Within r2SCAN meta-GGA, Co2H3 (C2/m, monoclinic) is found to have an energy of formation of 0.15 eV/atom.

LuNi4B (P6/mmm) was studied in DFT (PBE), where its shear modulus equals 78.9 GPa and its Young's modulus equals 204 GPa.

NaBiO2 (Ibam, orthorhombic) was studied in r2SCAN meta-GGA, where its density equals 6.25 g/cm³, its energy above competing phases equals 109 meV/atom and its cohesive energy equals 3.63 eV/atom.

Within r²SCAN+rVV10, TlInSnTe4 (I-4, tetragonal) is found to have a bulk modulus of 16 GPa.

CsTcH8 (C2/m) was studied in r2SCAN meta-GGA, where its density equals 2.60 g/cm³ and its cohesive energy equals 2.68 eV/atom.

K2VCoAs2 (P-4m2) was studied in r2SCAN meta-GGA, where its energy of formation equals -0.47 eV/atom.

Within r2SCAN meta-GGA, ZrOs2IrBe2 (Cmmm) is found to have a volume of 13.9 Å³/atom.

MnNiAs (P-62m, hexagonal) was studied in r2SCAN meta-GGA (remark: the magnetic order is undecided), where its largest atomic moment equals 3.80 μB and its size of the spin polarisation at Fermi level equals 0.0 %.